| Crystal | Case | Theory | Remark | Result |
|---|---|---|---|---|
| threefold-coordinated Si with a dangling bond and three Si neighbours near the interface of SiO2 with Si0.75Ge0.25(001) pseudomorphically strained to Si | 0.8 Å into the Si0.75Ge0.25 from interface 2, total charge 0, reaction: Si-H + NH3 → Si-NH2 + H2 | HSE06 | one path at one site in one model; not checked against measurements | initial state (IS) energy with the noninteracting neutral passivated defect and NH3 gas molecule as the reference 0.82 eV; saddle-point energy measured from the neutral passivated site and a gas-phase NH3 molecule at infinite separation 1.83 eV; E_final − [E(isolated neutral passivated site) + E(NH3, gas)] 0.92 eV |
| a Si dangling bond (backed by three O) near the interface of SiO2 on Si0.5Ge0.5(001) strained to Si | 3.6 Å into the amorphous SiO2 from interface 2, total charge 0, reaction: Si-H + NH3 → Si-NH2 + H2 | r2SCAN+rVV10 | one path at one site in one model; the reactants have a lower arrangement; not checked against measurements | initial state (IS) energy with the noninteracting neutral passivated defect and NH3 gas molecule as the reference -0.23 eV |